diamond cubic Si, F<sub>i</sub>-As<sub>Si</sub> associate, charge 0 by r2SCAN meta-GGA (remark: such values missed their lab check; one k-point can split like atoms by about 0.3 eV; the frozen core may make Si's shifts 10 to 20% too large) → initial-state ΔBE(Si 2p) vs. defect-free crystal (single atom at r = 6.0 Å from defect center) -0.17 eV